Relaxed structures from a DFT study of Zn on Ga's site at the threading edge (a-type) dislocation in GaN (P63mc)

They can include metastable forms and reference structures, such as a clean host or a free molecule. Learned potentials proposed many of the starting structures, and made any amorphous part.

The defect in the dipole's cell (Ga339N340Zn, charge -1), relaxed in r2SCAN:
680
Lattice="27.1054 0 -0.0001 1.511 27.6512 -0.0001 0 0 10.3674" pbc="T T T"
Ga 4.121 4.733 0.001
Ga 7.868 4.749 0.002
Ga 19.521 7.012 -0.001
Ga 17.973 9.808 0.002
Ga 21.073 9.774 0.002
Ga 14.91 9.944 0.001
Ga 24.163 9.852 0.003
Ga 27.193 10.046 0.002
Ga 11.895 10.129 0.002
Ga 19.517 12.547 0.002
Ga 22.577 12.569 0.002
Ga 16.496 12.696 0.001
Ga 25.586 12.768 0.001
Ga 13.501 12.896 0.001
Ga 1.441 13.059 0
Ga 10.526 13.123 0.001
Ga 4.45 13.266 0.001
Ga 7.513 13.285 0.001
Ga 18.051 15.428 -0.001
Ga 24.015 15.471 -0.001
Ga 15.078 15.666 0
Ga 26.977 15.77 0
Ga 12.08 15.863 0.002
Ga 2.892 15.974 0.003
Ga 9.046 16.014 0.003
Ga 5.967 16.055 0.003
Ga 16.731 18.421 0.003
Ga 25.323 18.481 0.002
Ga 13.7 18.605 0.002
Ga 1.267 18.684 0.002
Ga 10.623 18.746 0.003
Ga 4.375 18.795 0.003
Ga 7.505 18.815 0.003
Ga 18.841 21.119 0.018
Ga 15.573 21.285 -0.001
Ga 9.116 21.54 -0.001
Ga 5.89 21.556 -0.001
Ga 21.047 23.701 0.022
Ga 17.519 23.893 0.02
Ga 24.548 23.912 0.001
Ga 14.145 24.071 -0.001
Ga 19.347 26.482 0
Ga 22.719 26.493 0.001
Ga 15.945 26.656 0.004
Ga 26.139 26.664 -0.001
N 17.976 9.815 1.947
N 21.077 9.779 1.946
N 24.17 9.859 1.946
N 14.905 9.953 1.949
N 11.876 10.143 1.947
N 27.21 10.055 1.945
N 3.034 10.376 1.926
N 8.941 10.417 1.927
N 5.987 10.649 1.903
N 19.525 12.56 1.937
N 22.572 12.582 1.937
N 16.501 12.702 1.942
N 25.58 12.776 1.94
N 13.505 12.911 1.946
N 1.435 13.067 1.939
N 10.53 13.133 1.94
N 4.437 13.292 1.932
N 7.524 13.313 1.933
N 21.037 15.291 1.919
N 18.044 15.425 1.931
N 24.021 15.474 1.93
N 15.077 15.677 1.943
N 26.973 15.783 1.941
N 12.083 15.876 1.944
N 2.885 15.989 1.941
N 9.054 16.029 1.942
N 5.968 16.067 1.942
N 19.575 18.1 1.909
N 22.485 18.131 1.906
N 16.679 18.424 1.938
N 25.366 18.497 1.937
N 13.676 18.616 1.944
N 1.285 18.694 1.943
N 4.381 18.8 1.946
N 7.507 18.819 1.947
N 10.617 18.754 1.946
N 18.549 21.102 1.908
N 23.47 21.176 1.926
N 15.472 21.295 1.947
N 26.583 21.341 1.945
N 17.432 23.904 1.946
N 19.522 1.531 1.963
N 16.194 1.586 1.964
N 22.865 1.583 1.963
N 26.254 1.73 1.963
N 12.813 1.751 1.964
N 2.561 1.911 1.966
N 9.42 1.925 1.967
N 5.994 2.087 1.973
N 17.882 4.278 1.96
N 21.165 4.265 1.96
N 24.475 4.339 1.96
N 14.586 4.37 1.961
N 0.732 4.497 1.963
N 11.24 4.536 1.964
N 4.168 4.708 1.972
N 7.817 4.726 1.973
N 19.524 7.009 1.954
N 22.733 7.031 1.955
N 16.322 7.073 1.955
N 25.956 7.146 1.955
N 13.12 7.211 1.957
N 2.093 7.362 1.954
N 9.891 7.412 1.955
N 5.21 7.796 1.953
N 6.779 7.806 1.954
N 12.305 21.445 1.95
N 2.679 21.482 1.95
N 5.896 21.55 1.952
N 9.108 21.536 1.952
N 21.154 23.671 1.962
N 24.588 23.905 1.963
N 14.113 24.062 1.958
N 27.965 24.082 1.957
N 4.2 24.223 1.958
N 10.799 24.21 1.958
N 7.504 24.268 1.959
N 19.355 26.451 1.969
N 22.734 26.48 1.968
N 26.151 26.643 1.962
N 15.928 26.65 1.965
N 2.446 26.816 1.962
N 12.548 26.816 1.962
N 5.831 26.968 1.965
N 9.177 26.968 1.965
Ga 19.896 19.952 2.487
Ga 22.126 19.965 2.484
Ga 17.852 0.656 2.588
Ga 21.197 0.673 2.59
Ga 14.471 0.824 2.592
Ga 24.587 0.825 2.591
Ga 0.889 1 2.592
Ga 11.086 1.001 2.592
Ga 4.308 1.17 2.59
Ga 7.681 1.171 2.59
Ga 16.219 3.431 2.591
Ga 19.519 3.375 2.591
Ga 22.832 3.424 2.591
Ga 12.881 3.586 2.592
Ga 26.186 3.566 2.592
Ga 2.483 3.75 2.596
Ga 9.499 3.766 2.596
Ga 5.995 3.965 2.597
Ga 17.908 6.12 2.593
Ga 21.134 6.105 2.593
Ga 14.686 6.213 2.592
Ga 24.373 6.177 2.592
Ga 0.528 6.332 2.592
Ga 11.449 6.375 2.592
Ga 3.817 6.53 2.593
Ga 8.175 6.551 2.595
Ga 19.518 8.848 2.595
Ga 16.401 8.915 2.596
Ga 22.648 8.869 2.595
Ga 25.756 8.982 2.597
Ga 13.323 9.055 2.597
Ga 1.699 9.187 2.598
Ga 10.29 9.244 2.598
Ga 4.609 9.552 2.592
Ga 7.377 9.568 2.592
Ga 17.978 11.649 2.595
Ga 21.056 11.61 2.594
Ga 24.129 11.692 2.595
Ga 14.944 11.797 2.595
Ga 27.149 11.898 2.594
Ga 11.944 11.995 2.594
Ga 3.005 12.197 2.594
Ga 8.971 12.239 2.594
Ga 5.986 12.405 2.594
Ga 19.51 14.381 2.59
Ga 22.572 14.401 2.59
Ga 16.497 14.539 2.591
Ga 25.579 14.61 2.591
Ga 13.521 14.762 2.592
Ga 1.435 14.899 2.593
Ga 10.527 14.967 2.594
Ga 4.444 15.098 2.596
Ga 7.505 15.118 2.596
Ga 21.035 17.094 2.573
Ga 18.056 17.252 2.583
Ga 24.009 17.296 2.584
Ga 15.124 17.527 2.59
Ga 26.934 17.621 2.591
Ga 12.112 17.717 2.592
Ga 2.859 17.813 2.594
Ga 5.95 17.89 2.594
Ga 9.05 17.854 2.594
Ga 16.978 20.259 2.576
Ga 25.076 20.317 2.582
Ga 13.854 20.452 2.584
Ga 28.22 20.519 2.585
Ga 4.305 20.628 2.589
Ga 7.502 20.649 2.59
Ga 10.689 20.587 2.588
Zn 19.17 22.917 2.6
Ga 22.913 22.951 2.577
Ga 15.762 23.123 2.575
Ga 26.322 23.159 2.581
Ga 2.563 23.311 2.586
Ga 12.429 23.278 2.585
Ga 5.864 23.383 2.588
Ga 9.142 23.371 2.588
Ga 21.049 25.522 2.583
Ga 17.593 25.692 2.584
Ga 24.477 25.732 2.585
Ga 14.207 25.892 2.586
Ga 27.887 25.912 2.588
Ga 4.167 26.062 2.589
Ga 7.506 26.11 2.588
Ga 10.837 26.05 2.588
N 17.912 6.125 4.546
N 21.128 6.113 4.546
N 14.71 6.214 4.545
N 24.349 6.182 4.545
N 0.448 6.324 4.542
N 11.533 6.363 4.543
N 3.561 6.49 4.523
N 8.437 6.509 4.524
N 19.515 8.842 4.54
N 16.402 8.904 4.54
N 22.643 8.863 4.539
N 13.34 9.039 4.539
N 25.741 8.969 4.537
N 1.661 9.167 4.533
N 10.332 9.221 4.535
N 4.538 9.537 4.504
N 7.452 9.553 4.505
N 17.967 11.63 4.534
N 21.055 11.594 4.533
N 24.139 11.674 4.533
N 14.937 11.78 4.537
N 27.156 11.881 4.534
N 11.94 11.974 4.538
N 3.002 12.191 4.525
N 8.977 12.232 4.527
N 5.987 12.369 4.514
N 19.498 14.349 4.521
N 22.587 14.37 4.522
N 16.491 14.525 4.53
N 25.589 14.597 4.529
N 13.514 14.742 4.537
N 1.443 14.888 4.532
N 10.52 14.954 4.535
N 4.451 15.08 4.53
N 7.498 15.101 4.531
N 21.037 17.015 4.491
N 18.081 17.243 4.513
N 23.99 17.289 4.513
N 15.143 17.512 4.536
N 26.921 17.609 4.534
N 12.115 17.704 4.539
N 2.855 17.804 4.537
N 9.046 17.844 4.539
N 5.947 17.882 4.538
N 20.244 19.859 4.541
N 21.814 19.871 4.536
N 17.128 20.247 4.543
N 24.939 20.303 4.539
N 13.897 20.446 4.545
N 28.179 20.519 4.544
N 4.293 20.632 4.545
N 10.698 20.586 4.545
N 7.499 20.652 4.545
N 5.861 23.398 4.55
N 9.142 23.384 4.55
N 17.848 0.696 4.556
N 21.2 0.701 4.558
N 14.47 0.851 4.556
N 24.587 0.854 4.554
N 0.888 1.03 4.556
N 11.084 1.027 4.557
N 4.313 1.204 4.561
N 7.675 1.203 4.561
N 19.52 3.396 4.552
N 22.83 3.444 4.552
N 16.218 3.452 4.553
N 12.888 3.602 4.554
N 26.178 3.586 4.553
N 2.47 3.765 4.56
N 9.512 3.778 4.561
N 5.995 4.026 4.573
N 19.219 22.949 4.647
N 22.872 22.961 4.56
N 15.78 23.128 4.554
N 26.304 23.17 4.552
N 2.557 23.329 4.55
N 12.434 23.29 4.551
N 21.039 25.581 4.564
N 17.603 25.74 4.557
N 24.473 25.757 4.555
N 14.205 25.917 4.553
N 27.886 25.94 4.553
N 4.17 26.09 4.555
N 7.504 26.132 4.554
N 10.832 26.075 4.555
Ga 4.884 7.713 5.088
Ga 7.11 7.728 5.089
Ga 19.52 1.548 5.18
Ga 16.191 1.605 5.18
Ga 22.859 1.601 5.181
Ga 12.822 1.764 5.182
Ga 26.247 1.752 5.182
Ga 2.555 1.933 5.182
Ga 9.429 1.942 5.182
Ga 5.996 2.118 5.18
Ga 17.882 4.288 5.181
Ga 21.161 4.278 5.181
Ga 14.594 4.381 5.18
Ga 24.465 4.353 5.18
Ga 0.71 4.508 5.178
Ga 11.264 4.541 5.178
Ga 4.121 4.733 5.184
Ga 7.868 4.749 5.185
Ga 19.521 7.012 5.183
Ga 22.718 7.035 5.182
Ga 16.334 7.073 5.182
Ga 25.91 7.146 5.18
Ga 13.167 7.207 5.18
Ga 1.945 7.352 5.181
Ga 10.043 7.399 5.181
Ga 17.973 9.808 5.186
Ga 21.073 9.774 5.186
Ga 14.91 9.944 5.185
Ga 24.163 9.852 5.186
Ga 27.193 10.046 5.186
Ga 11.895 10.129 5.186
Ga 3.011 10.375 5.181
Ga 8.968 10.414 5.181
Ga 5.989 10.573 5.17
Ga 19.517 12.547 5.186
Ga 22.577 12.569 5.186
Ga 16.496 12.695 5.184
Ga 25.586 12.768 5.184
Ga 13.501 12.896 5.184
Ga 1.441 13.059 5.184
Ga 10.526 13.123 5.185
Ga 4.45 13.266 5.184
Ga 7.513 13.285 5.185
Ga 21.036 15.263 5.182
Ga 18.051 15.428 5.182
Ga 24.015 15.471 5.182
Ga 15.078 15.666 5.183
Ga 26.977 15.77 5.184
Ga 12.08 15.863 5.186
Ga 2.892 15.974 5.186
Ga 9.046 16.014 5.187
Ga 5.967 16.055 5.187
Ga 19.645 18.103 5.174
Ga 22.412 18.119 5.176
Ga 16.733 18.423 5.182
Ga 25.323 18.481 5.185
Ga 13.701 18.606 5.185
Ga 1.267 18.684 5.186
Ga 10.623 18.746 5.186
Ga 4.375 18.795 5.186
Ga 7.505 18.815 5.186
Ga 18.857 21.131 5.183
Ga 23.205 21.141 5.174
Ga 15.579 21.288 5.174
Ga 26.496 21.334 5.178
Ga 12.34 21.446 5.181
Ga 2.651 21.488 5.181
Ga 9.117 21.54 5.183
Ga 5.89 21.556 5.183
Ga 21.009 23.689 5.189
Ga 17.55 23.885 5.184
Ga 24.54 23.912 5.181
Ga 14.151 24.071 5.178
Ga 27.946 24.099 5.181
Ga 4.196 24.241 5.181
Ga 10.81 24.224 5.181
Ga 7.506 24.282 5.182
Ga 19.348 26.481 5.175
Ga 22.716 26.489 5.178
Ga 15.947 26.653 5.18
Ga 26.137 26.663 5.182
Ga 2.441 26.84 5.182
Ga 12.558 26.833 5.181
Ga 5.834 26.991 5.181
Ga 9.177 26.988 5.181
N 19.522 1.53 7.146
N 16.193 1.586 7.147
N 22.861 1.577 7.147
N 12.816 1.746 7.147
N 26.253 1.728 7.147
N 2.561 1.91 7.15
N 17.882 4.277 7.143
N 21.165 4.264 7.143
N 24.474 4.337 7.144
N 14.586 4.37 7.145
N 0.731 4.496 7.147
N 11.242 4.534 7.148
N 19.524 7.009 7.138
N 22.733 7.031 7.138
N 16.322 7.073 7.139
N 25.955 7.145 7.139
N 13.12 7.211 7.141
N 2.092 7.361 7.137
N 9.891 7.411 7.139
N 5.21 7.795 7.137
N 6.779 7.805 7.138
N 17.976 9.815 7.131
N 21.076 9.779 7.13
N 24.169 9.859 7.13
N 14.905 9.953 7.132
N 11.876 10.143 7.131
N 27.21 10.055 7.128
N 3.034 10.376 7.11
N 8.941 10.417 7.111
N 5.987 10.649 7.087
N 19.524 12.56 7.121
N 22.572 12.582 7.121
N 16.501 12.704 7.126
N 25.58 12.776 7.124
N 13.506 12.913 7.129
N 1.435 13.067 7.122
N 10.531 13.134 7.124
N 4.437 13.293 7.116
N 7.525 13.313 7.116
N 21.035 15.293 7.103
N 18.045 15.428 7.115
N 24.021 15.473 7.114
N 15.079 15.681 7.127
N 26.973 15.783 7.124
N 12.084 15.878 7.128
N 2.885 15.989 7.125
N 9.055 16.03 7.126
N 5.968 16.068 7.126
N 19.571 18.107 7.089
N 22.486 18.128 7.088
N 16.687 18.435 7.119
N 25.364 18.497 7.12
N 13.68 18.618 7.127
N 1.285 18.694 7.126
N 4.381 18.8 7.13
N 7.507 18.819 7.131
N 10.619 18.755 7.13
N 18.58 21.145 7.122
N 23.468 21.174 7.105
N 15.483 21.297 7.125
N 26.581 21.341 7.129
N 12.31 21.445 7.134
N 2.678 21.482 7.134
N 5.897 21.55 7.136
N 9.11 21.536 7.136
N 24.567 23.901 7.146
N 14.129 24.061 7.14
N 27.96 24.081 7.141
N 4.199 24.223 7.142
N 10.804 24.21 7.142
N 7.505 24.268 7.143
N 19.352 26.457 7.149
N 22.721 26.464 7.15
N 15.936 26.637 7.145
N 26.146 26.638 7.146
N 2.445 26.814 7.145
N 12.552 26.814 7.146
N 5.831 26.967 7.148
N 9.178 26.967 7.149
N 9.421 1.924 7.15
N 5.994 2.087 7.157
N 4.168 4.707 7.156
N 7.817 4.725 7.157
N 21.049 23.641 7.173
N 17.501 23.884 7.159
Ga 19.908 19.936 7.683
Ga 22.135 19.958 7.668
Ga 17.851 0.662 7.773
Ga 21.193 0.668 7.773
Ga 14.473 0.82 7.775
Ga 24.585 0.822 7.774
Ga 0.888 0.999 7.776
Ga 11.086 0.999 7.776
Ga 4.308 1.169 7.774
Ga 7.681 1.17 7.773
Ga 16.218 3.431 7.775
Ga 19.52 3.375 7.775
Ga 22.83 3.421 7.775
Ga 12.882 3.584 7.776
Ga 26.185 3.564 7.776
Ga 2.482 3.75 7.78
Ga 9.5 3.765 7.78
Ga 5.995 3.964 7.781
Ga 17.908 6.119 7.776
Ga 21.134 6.105 7.776
Ga 14.686 6.213 7.776
Ga 24.373 6.176 7.776
Ga 0.528 6.332 7.775
Ga 11.45 6.374 7.776
Ga 3.817 6.53 7.777
Ga 8.175 6.551 7.778
Ga 19.518 8.848 7.779
Ga 16.401 8.915 7.78
Ga 22.648 8.869 7.779
Ga 25.756 8.981 7.78
Ga 13.323 9.055 7.78
Ga 1.699 9.187 7.782
Ga 10.291 9.244 7.782
Ga 4.609 9.552 7.776
Ga 7.377 9.568 7.775
Ga 17.978 11.649 7.778
Ga 21.055 11.61 7.778
Ga 24.129 11.692 7.778
Ga 14.944 11.798 7.778
Ga 27.149 11.897 7.777
Ga 11.945 11.996 7.778
Ga 3.005 12.198 7.777
Ga 8.972 12.239 7.778
Ga 5.986 12.405 7.778
Ga 19.51 14.381 7.774
Ga 22.572 14.401 7.774
Ga 16.498 14.54 7.775
Ga 25.579 14.609 7.774
Ga 13.523 14.764 7.776
Ga 1.435 14.899 7.776
Ga 10.528 14.968 7.777
Ga 4.444 15.098 7.779
Ga 7.505 15.118 7.779
Ga 21.033 17.095 7.756
Ga 18.055 17.252 7.769
Ga 24.009 17.294 7.768
Ga 15.129 17.532 7.774
Ga 26.934 17.621 7.775
Ga 12.114 17.718 7.776
Ga 2.859 17.813 7.777
Ga 5.95 17.89 7.777
Ga 9.051 17.855 7.777
Ga 16.976 20.262 7.768
Ga 25.077 20.315 7.767
Ga 13.858 20.453 7.767
Ga 28.219 20.519 7.769
Ga 4.305 20.628 7.772
Ga 7.503 20.65 7.773
Ga 10.691 20.587 7.772
Ga 19.154 22.908 7.777
Ga 22.906 22.933 7.769
Ga 15.761 23.116 7.766
Ga 26.316 23.157 7.764
Ga 2.561 23.311 7.769
Ga 12.434 23.277 7.768
Ga 5.864 23.383 7.772
Ga 9.144 23.37 7.771
Ga 21.035 25.537 7.772
Ga 17.598 25.711 7.775
Ga 24.473 25.729 7.771
Ga 14.208 25.891 7.772
Ga 27.885 25.911 7.772
Ga 10.838 26.049 7.772
Ga 4.167 26.061 7.772
Ga 7.506 26.11 7.772
N 17.847 0.696 9.741
N 21.2 0.702 9.739
N 14.47 0.851 9.738
N 24.588 0.854 9.738
N 0.888 1.03 9.74
N 11.084 1.027 9.74
N 4.313 1.204 9.745
N 7.675 1.203 9.745
N 19.52 3.396 9.736
N 22.83 3.444 9.736
N 16.218 3.452 9.736
N 12.888 3.602 9.737
N 26.178 3.586 9.736
N 2.47 3.765 9.744
N 9.512 3.778 9.745
N 17.912 6.125 9.73
N 21.128 6.113 9.73
N 14.71 6.214 9.729
N 24.349 6.183 9.728
N 0.448 6.324 9.725
N 11.533 6.363 9.726
N 3.561 6.49 9.706
N 8.437 6.509 9.707
N 19.515 8.842 9.723
N 16.402 8.904 9.723
N 22.643 8.863 9.723
N 13.34 9.039 9.723
N 25.741 8.97 9.721
N 1.661 9.167 9.717
N 10.331 9.221 9.719
N 4.538 9.537 9.688
N 7.452 9.553 9.688
N 17.967 11.63 9.717
N 21.055 11.594 9.717
N 24.139 11.674 9.717
N 14.937 11.78 9.72
N 27.156 11.881 9.718
N 11.94 11.974 9.721
N 3.002 12.191 9.709
N 8.977 12.232 9.71
N 5.987 12.369 9.698
N 19.498 14.349 9.705
N 22.587 14.371 9.705
N 16.491 14.525 9.714
N 25.589 14.597 9.713
N 13.513 14.742 9.72
N 1.443 14.887 9.716
N 10.52 14.954 9.718
N 4.451 15.08 9.714
N 7.498 15.101 9.714
N 21.037 17.015 9.673
N 18.081 17.245 9.698
N 23.99 17.289 9.697
N 15.142 17.512 9.718
N 26.921 17.609 9.717
N 12.114 17.703 9.722
N 2.855 17.803 9.72
N 9.045 17.844 9.722
N 5.947 17.882 9.721
N 20.244 19.858 9.722
N 21.816 19.87 9.72
N 17.115 20.244 9.718
N 24.939 20.302 9.723
N 13.894 20.445 9.727
N 28.18 20.518 9.728
N 4.293 20.632 9.728
N 10.697 20.586 9.728
N 7.499 20.652 9.728
N 19.21 22.943 9.749
N 22.882 22.956 9.734
N 15.768 23.123 9.729
N 26.306 23.169 9.733
N 2.558 23.329 9.733
N 12.432 23.29 9.733
N 5.861 23.398 9.733
N 9.141 23.384 9.733
N 21.038 25.586 9.744
N 17.603 25.744 9.737
N 24.473 25.757 9.739
N 14.205 25.917 9.737
N 27.886 25.94 9.737
N 4.17 26.09 9.738
N 7.504 26.132 9.737
N 10.831 26.076 9.738
N 5.995 4.026 9.757
Ga 4.884 7.713 10.271
Ga 7.11 7.728 10.273
Ga 19.52 1.548 10.365
Ga 16.191 1.605 10.365
Ga 22.86 1.602 10.365
Ga 12.822 1.764 10.366
Ga 26.247 1.753 10.366
Ga 2.555 1.933 10.366
Ga 9.429 1.942 10.366
Ga 5.996 2.118 10.363
Ga 17.882 4.288 10.365
Ga 21.161 4.278 10.365
Ga 14.594 4.381 10.364
Ga 24.465 4.353 10.364
Ga 0.71 4.508 10.362
Ga 11.264 4.542 10.362
Ga 22.718 7.035 10.366
Ga 16.334 7.073 10.366
Ga 25.91 7.146 10.364
Ga 13.167 7.207 10.364
Ga 1.945 7.352 10.364
Ga 10.043 7.399 10.365
Ga 3.011 10.375 10.365
Ga 8.968 10.414 10.365
Ga 5.989 10.573 10.354
Ga 21.035 15.263 10.366
Ga 19.646 18.102 10.366
Ga 22.411 18.117 10.362
Ga 23.208 21.138 10.365
Ga 26.497 21.333 10.363
Ga 12.338 21.446 10.365
Ga 2.652 21.488 10.365
Ga 27.948 24.099 10.364
Ga 4.196 24.241 10.365
Ga 10.809 24.224 10.365
Ga 7.506 24.282 10.365
Ga 2.441 26.841 10.366
Ga 12.557 26.833 10.366
Ga 5.834 26.991 10.365
Ga 9.177 26.988 10.365
